## tetragonal ordered Cs₀.₅Rb₀.₅KSe [P4mm, No. 99]
LDA results
remark: doubtful: it includes the strain energy of another functional's geometry
formation enthalpy: -1.10 eV per atom

## cubic LiLuPtSn [F4̄3m, No. 216]
MACE-MPA-0 (machine-learned potential) results
formation enthalpy: -0.92 eV per atom

## rhombohedral Au₂TlBiCl₆ [R3̄, No. 148]
HSE06+BSE results
binding energy E_bind of the lowest momentum-direct exciton: 0.685 eV
spectral position of the lowest-energy bright exciton: 2.714 eV
index of refraction n at a wavelength of 589 nm accounting for electron-hole attraction: 2.487

## VPbO2 [R-3m], -2% uniaxial strain along [11-20]
PBEsol results
magnetic moment: 0.44 μB/atom

## cubic CaZnGe [F4̄3m, No. 216]
MS1 results
volume per atom: 22.2 A^3/atom

## orthorhombic AgAuO₂ [Cmcm, No. 63]
vdW-DF2 results
volume per atom: 17.0 A^3/atom

## cubic HfRu₃N₄ [Pm3̄m, No. 221]
r2SCAN results
magnetic moment: 0.37 μB/atom

## MgAu2Zn [P4/mmm]
WC results
remark: doubtful
⟨vF⟩: 13.05 10⁵ m/s

## cubic TaRuAs [F4̄3m, No. 216]
RPA@r2SCAN results
formation enthalpy: -0.48 eV per atom

## trigonal ordered Mg₀.₂₅Cd₀.₇₅Se [P3m1, No. 156]
HSE06 results
calculated minimum vertical band gap: 1.882 eV

## tetragonal KTiF₂Cl₂ [P4/mmm, No. 123]
PBEsol results
volume per atom: 20.6 A^3/atom

## orthorhombic ordered HgSe₀.₇₅Te₀.₂₅ [Pmm2, No. 25]
PET-OMat-S (machine-learned potential) results
bulk modulus K: 40 GPa